Calculated properties

Compound  Case  Method  Remark  Result
gaseous Zn(nPr)  name: propylzinc  binary-encounter-Bethe (BEB) theory on Hartree-Fock orbitals with an ωB97M-V threshold  this method missed its lab check  total electron-impact ionization cross section at the peak 11.5 Å²
gaseous FeF2(CO)4  name: tetracarbonyldifluoroiron  binary-encounter-Bethe (BEB) theory on G0W0 levels//ωB97X-D3(BJ)  not checked against measurements; a ground state's spin is unsure  total electron-impact ionization cross section at the peak 18.0 Å²; electron energy at which the ionization cross section peaks 104 eV
gaseous ZnCl2(SMe2)  name: dichloro(dimethyl sulfide)zinc  binary-encounter-Bethe (BEB) theory on G0W0 levels//ωB97X-D3(BJ)  this method missed its lab check  total electron-impact ionization cross section at the peak 19.3 Å²
gaseous TaOI2  name: diiodooxotantalum  binary-encounter-Bethe (BEB) theory on G0W0 levels//ωB97X-D3(BJ)  not checked against measurements  total electron-impact ionization cross section at the peak 16.7 Å²; electron energy at which the ionization cross section peaks 61 eV
gaseous Sc(OAc)3  name: tris(acetato)scandium  binary-encounter-Bethe (BEB) theory on G0W0 levels//ωB97X-D3(BJ)  not checked against measurements  total electron-impact ionization cross section at the peak 26.3 Å²; electron energy at which the ionization cross section peaks 88 eV
gaseous ZrF4(CO)  name: carbonyltetrafluorozirconium  binary-encounter-Bethe (BEB) theory on G0W0 levels//ωB97X-D3(BJ)  not checked against measurements  total electron-impact ionization cross section at the peak 11.1 Å²; electron energy at which the ionization cross section peaks 111 eV
gaseous pyrazine  -  binary-encounter-Bethe (BEB) theory on G0W0 levels//ωB97X-D3(BJ)  this method missed its lab check  total electron-impact ionization cross section at the peak 12.3 Å²
gaseous ZnH(tBu)  name: (tert-butyl)hydridozinc  binary-encounter-Bethe (BEB) theory on G0W0 levels//ωB97X-D3(BJ)  this method missed its lab check  total electron-impact ionization cross section at the peak 15.3 Å²
gaseous NbCl5(py)  name: pentachloro(pyridine)niobium  binary-encounter-Bethe (BEB) theory on G0W0 levels//ωB97X-D3(BJ)  not checked against measurements  total electron-impact ionization cross section at the peak 35.4 Å²; electron energy at which the ionization cross section peaks 70 eV
gaseous GaMe2(CH2SiMe3)  name: dimethyl(trimethylsilylmethyl)gallium  binary-encounter-Bethe (BEB) theory on G0W0 levels//ωB97X-D3(BJ)  this method missed its lab check  total electron-impact ionization cross section at the peak 26.2 Å²
gaseous Re(OH)  name: hydroxorhenium  binary-encounter-Bethe (BEB) theory on G0W0 levels//ωB97X-D3(BJ)  not checked against measurements  total electron-impact ionization cross section at the peak 9.02 Å²; electron energy at which the ionization cross section peaks 66 eV
gaseous PH(NMe2)  name: (dimethylamido)hydridophosphorus  binary-encounter-Bethe (BEB) theory on G0W0 levels//ωB97X-D3(BJ)  this method missed its lab check  total electron-impact ionization cross section at the peak 12.8 Å²